Formula & Space group & System & Functional & Remark & Result \\
\hline
LaO & Fm-3m & (110) surface, 9.0 Å film & DFT-PBEsol & - & work function φ 2.6 eV \\
MoWS₄ & R3m & V_S× (site 3 of 4), 24-atom cell, from the pure elements & PBE+D3(BJ) & - & defect formation enthalpy ΔHf 3.5 eV \\
In₆TeSe₃S₂ & - & Bi_S in a sheet, 1 in 6 & PBE+D4 & doubtful & work function φ 5.6 eV \\
Mo₂SSe₂Te & P3m1 & Cl_Te, under +1.6% of biaxial strain in the (0001) plane, 1 in 4 & PBE+D3(BJ) & - & lattice constant a 3.349 Å; cell length c 12.69 Å; avg. dopant–NN distance (3 neighbors) 2.481 Å; relative variation of the volume per atom -0.220 % \\